1T-TiTe₂ (P3̄m1)
functional: r2SCAN+rVV10
vibrational free energy (50 K): 24 meV/atom
vibrational free energy (100 K): 19 meV/atom
vibrational free energy (200 K): -5 meV/atom
vibrational free energy (298 K): -40 meV/atom
vibrational free energy (600 K): -191 meV/atom
vibrational free energy (1000 K): -452 meV/atom

Co₃O₄ (Fd3̄m)
functional: r2SCAN+U
vibrational free energy (50 K): 82 meV/atom
vibrational free energy (100 K): 81 meV/atom
vibrational free energy (200 K): 76 meV/atom
vibrational free energy (298 K): 65 meV/atom
vibrational free energy (600 K): -1 meV/atom
vibrational free energy (1000 K): -142 meV/atom

ordered Mg₀.₇₅Zn₀.₂₅O (Pmmm)
functional: r2SCAN
vibrational free energy (50 K): 68 meV/atom
vibrational free energy (100 K): 68 meV/atom
vibrational free energy (200 K): 62 meV/atom
vibrational free energy (298 K): 49 meV/atom
vibrational free energy (600 K): -26 meV/atom
vibrational free energy (1000 K): -181 meV/atom

spinel MgLu₂S₄
functional: r2SCAN
vibrational free energy (50 K): 37 meV/atom
vibrational free energy (100 K): 34 meV/atom
vibrational free energy (200 K): 17 meV/atom
vibrational free energy (298 K): -9 meV/atom
vibrational free energy (600 K): -133 meV/atom
vibrational free energy (1000 K): -355 meV/atom

PbSeO4 (P21/c)
functional: r2SCAN
vibrational free energy (50 K): 63 meV/atom
vibrational free energy (100 K): 59 meV/atom
vibrational free energy (200 K): 43 meV/atom
vibrational free energy (298 K): 20 meV/atom
vibrational free energy (600 K): -90 meV/atom
vibrational free energy (1000 K): -289 meV/atom

BaPH (R3m)
functional: r2SCAN
vibrational free energy (50 K): 80 meV/atom
vibrational free energy (100 K): 76 meV/atom
vibrational free energy (200 K): 58 meV/atom
vibrational free energy (298 K): 32 meV/atom
vibrational free energy (600 K): -87 meV/atom
vibrational free energy (1000 K): -296 meV/atom

HfLaSbO₆ (P312)
functional: r2SCAN
vibrational free energy (50 K): 64 meV/atom
vibrational free energy (100 K): 62 meV/atom
vibrational free energy (200 K): 52 meV/atom
vibrational free energy (298 K): 34 meV/atom
vibrational free energy (600 K): -57 meV/atom
vibrational free energy (1000 K): -234 meV/atom

YBa₂Se₃ (C2/m)
functional: r2SCAN+rVV10
vibrational free energy (50 K): 21 meV/atom
vibrational free energy (100 K): 15 meV/atom
vibrational free energy (200 K): -11 meV/atom
vibrational free energy (298 K): -49 meV/atom
vibrational free energy (600 K): -209 meV/atom
vibrational free energy (1000 K): -480 meV/atom

ZnCu₂Zr (Fm3̄m)
functional: r2SCAN
vibrational free energy (50 K): 27 meV/atom
vibrational free energy (100 K): 23 meV/atom
vibrational free energy (200 K): 2 meV/atom
vibrational free energy (298 K): -30 meV/atom
vibrational free energy (600 K): -173 meV/atom
vibrational free energy (1000 K): -421 meV/atom

BaLa2O4 (Fd-3m)
functional: r2SCAN
vibrational free energy (50 K): 42 meV/atom
vibrational free energy (100 K): 39 meV/atom
vibrational free energy (200 K): 24 meV/atom
vibrational free energy (298 K): 0.0 meV/atom
vibrational free energy (600 K): -117 meV/atom
vibrational free energy (1000 K): -329 meV/atom

BaLa3Ti4O12 (P1)
functional: r2SCAN+U
vibrational free energy (50 K): 58 meV/atom
vibrational free energy (100 K): 56 meV/atom
vibrational free energy (200 K): 46 meV/atom
vibrational free energy (298 K): 27 meV/atom
vibrational free energy (600 K): -67 meV/atom
vibrational free energy (1000 K): -249 meV/atom

Zn₂MgF₆ (P3̄1m)
functional: r2SCAN
vibrational free energy (50 K): 52 meV/atom
vibrational free energy (100 K): 50 meV/atom
vibrational free energy (200 K): 40 meV/atom
vibrational free energy (298 K): 21 meV/atom
vibrational free energy (600 K): -77 meV/atom
vibrational free energy (1000 K): -264 meV/atom